| crystal | case | theory | remark | minimum adsorbate–surface W–Si distance [Å] | d_min(W_ads-W_surf) [Å] | minimum adsorbate–surface Cl–Si distance [Å] | minimum adsorbate–surface O–Si distance [Å] | minimum adsorbate–surface O–W distance [Å] | maximum W–Cl bond distance in the adsorbate [Å] |
|---|---|---|---|---|---|---|---|---|---|
| WO2Cl2 adsorbed on (112)-oriented, Si-terminated tetragonal WSi2 after prior adsorption of 8.0 Cl atoms/nm² | lateral cell area: 1.24 nm² | rev-vdW-DF2 | the surface itself rearranges; the layer rearranges into a higher form than its reference, and a lower one may exist; an adsorbed state may be short-lived; the layer has a lower arrangement that the search missed; may include a further rebuilding of the surface | 2.54 | 2.94 | 2.16 | 1.70 | 2.17 | 2.60 |